## polar orthorhombic (Pca21) ZrO2 with N on 3.12% of the anion sites and compensating vacancies on 1.56% of the O sites, stress-free, Zr32O61N2 cell, uniform polarization reversal with oxygen crossing the cation planes, through Pbcm
LDA results
remark: not checked against measurements
switching barrier: 148.0 meV per formula unit
energy of the reversed state relative to the start, with the dopants left in place: 17.3 meV per formula unit
spontaneous polarization (half the charge switched along c): 66.6 μC/cm²